First-principles data

In3P2Sb (I-4m2) by DFT (PBEsol) -> Γ-point frequency of the computational cell's topmost phonon branch 310.6 cm^-1
SnAgAuInBi (P3m1) by PET-MAD-S 1.6 (machine-learned potential) -> Γ-point frequency of the computational cell's topmost phonon branch 173.7 cm^-1
Cs4Li4SeS3 (Cm) by PET-MAD-S 1.6 (machine-learned potential) -> Γ-point frequency of the computational cell's topmost phonon branch 663.8 cm^-1
gold indium tin antimonide (Au4In2SnSb) (Pmm2) by PET-OMat-S (machine-learned potential) -> Γ-point frequency of the computational cell's topmost phonon branch 124.7 cm^-1
K2CuBrCl6 (I4/mmm) by MACE-MPA-0 (machine-learned potential) -> Γ-point frequency of the computational cell's topmost phonon branch 346.3 cm^-1
NaPb4B3N6 (Im-3m) by hybrid DFT (HSE06) -> Γ-point frequency of the computational cell's topmost phonon branch 1668 cm^-1, Poisson's ratio from the Hill-averaged bulk and shear moduli 0.291, polycrystalline longitudinal elastic wave velocity vl 4.233 km s⁻¹, shear sound speed (polycrystalline) 2.298 km s⁻¹, Debye temperature ΘD from the average sound velocity 306.2 K
Pb2Sn2Se3Te (Amm2) by rVV10 -> Γ-point frequency of the computational cell's topmost phonon branch 161.9 cm^-1
TlAgSnFCl5 (Imm2) by PET-MAD-S 1.6 (machine-learned potential) -> Γ-point frequency of the computational cell's topmost phonon branch 546.2 cm^-1